Compound & Symmetry & System & Method & Remark & Average electron effective mass [m_0] \\
\hline
WMoSSe3 & Pmn21 & sheet, 3 layers & r²SCAN+D3(BJ) & - & 0.45 \\
SnGeSi$_{2}$O$_{8}$ & #1 & - & mBJ & - & 1.00 \\
MgCdSn$_{2}$O$_{6}$ & #146 & - & r2SCAN & - & 0.26 \\
SnSi3O8 & Immm & - & r2SCAN & - & 0.36 \\
InGaTe$_{5}$ & #82 & - & PBE & doubtful & 0.18 \\
WMoSeTe$_{3}$ & #6 & - & GLLB-SC & - & 0.55 \\
Ca$_{4}$SbAsSe & #156 & - & LDA & doubtful & 0.19 \\
LiAgTaNbO6 & R3 & - & PBE & - & 1.54 \\